Computed values

According to DFT (r2SCAN), a neutral Ru vacancy in Sr2RuRhGe2 in P-4m2 (24-atom cell) has a mean outward shift of the defect site's first shell of neighbours of -0.070 Å and a largest shift of a host atom of 0.127 Å.

At the DFT (r2SCAN) level, a neutral K vacancy (site 2 of 2) in K4Ag2SbBi in Amm2 (32-atom cell) shows a mean outward shift of the defect site's first shell of neighbours of -0.034 Å and a largest shift of a host atom of 0.649 Å.